Simulation summary

Sb4 Te3 Y1 (space group Pm-3m), wavelength: 532, thickness: 10 by PBE, for the best-conducting or the mean polarisation -> lowest plasmon energy for the most conductive or the average polarisation 15.96 eV
C1 In2 Pb5 Zr2 (space group R-3m) by r²SCAN, for the best-conducting or the mean polarisation -> lowest plasmon energy for the most conductive or the average polarisation 13.09 eV